Mg$_{2}$PCl (R3m); vdW-DF-cx; lowest optical-branch frequency at the BZ center (negative for an imaginary mode): 55.22 1/cm
Lu$_{4}$PN$_{3}$ (Pm$\bar{3}$m); PBEsol (remark: doubtful); lowest optical-branch frequency at the BZ center (negative for an imaginary mode): -35.26 1/cm
WC-type NbN (P-6m2), +0.5% uniaxial strain along [0001]; r2SCAN; lowest optical-branch frequency at the BZ center (negative for an imaginary mode): 516.8 1/cm
chromium(III) chloride, 2D form, under an in-plane biaxial strain of +1.5%; SevenNet-l3i5 (machine-learned potential); lowest optical-branch frequency at the BZ center (negative for an imaginary mode): 107.7 1/cm
Fe3Co2Ni (P4/mmm); MEAM (force field); lowest optical-branch frequency at the BZ center (negative for an imaginary mode): 149.2 1/cm
CdMgSSe (P3m1); PBE; lowest optical-branch frequency at the BZ center (negative for an imaginary mode): 32.10 1/cm
MgHgBe$_{3}$S$_{5}$ (R3m); PET-OMat-S (machine-learned potential); lowest optical-branch frequency at the BZ center (negative for an imaginary mode): 36.20 1/cm
gallium nitride, in the AlN lattice; LDA; lowest optical-branch frequency at the BZ center (negative for an imaginary mode): 132.9 1/cm; relative permittivity ε$_{r}$ (electronic contribution, averaged over directions): 5.315; isotropically averaged refractive index n(λ → ∞): 2.305; birefringence n$_{∥}$ − n$_{⊥}$ relative to the optic axis: 0.017; vs lab value: unstrained GaN (hexagonal, P63mc): electronic permittivity = 5.35 (298 K); unstrained GaN (wurtzite, P63mc): refractive index = 2.3 (at 1550 nm)